Computed values

Crystal & Symmetry & Theory & Remark & Effective mass of electrons [mₑ] \\
\hline
PbZnCd2Se2Te2 & Cm & rev-vdW-DF2 & - & 0.20 \\
K2SbO3F & I4mm & DFT (r2SCAN) & - & 0.46 \\
ZnHfS3 & R-3c & vdW-DF3-opt2 & - & 0.40 \\
Mg2Ca2SeS3 & Amm2 & DFT (PBEsol) & doubtful & 0.57 \\